We ran DFT-PBEsol on tetragonal GaCu2PSe4 in #121 and found that its DOS within ~0.2 eV of EF is 0.305 states/eV per atom. When trigonal Ga2CrO4 in #164 is calculated with r²SCAN+rVV10, the DOS within ~0.2 eV of EF is 0.315 states/eV per atom, the spin polarization near the Fermi level is 75.66 % and the highest spin moment of any atom is 3.013 μ_B. When orthorhombic GaCuNi in #38 is calculated with DFT-PBEsol, the DOS within ~0.2 eV of EF is 0.380 states/eV per atom. When monoclinic AlAg3Sr2 in #8 is calculated with DFT (LDA), the DOS within ~0.2 eV of EF is 0.604 states/eV per atom, the direction-averaged Drude plasma frequency is 3.373 eV and the directionally averaged resistivity–mean free path product is 20.35 10⁻¹⁶ Ω m². We ran TPSS on tetragonal CuTi3 in #139 and found that its DOS within ~0.2 eV of EF is 1.462 states/eV per atom and its average Fermi velocity is 1.846 10⁵ m/s. We ran TM on orthorhombic LuO3 in #63 (ε_biax = -1% in the (001) plane) and found that its DOS within ~0.2 eV of EF is 1.065 states/eV per atom. We ran DFT (LDA) on romarchite (tin(II) oxide) (-3% [110] uniaxial strain) and found that its DOS within ~0.2 eV of EF is 0.085 states/eV per atom, its elastic strain energy is 9.434 meV per atom and its σ_uniaxial (tensile > 0) is -5.952 GPa. We ran vdW-DF on tetragonal Ga2ZnPt3 in #123 and found that its DOS within ~0.2 eV of EF is 0.290 states/eV per atom.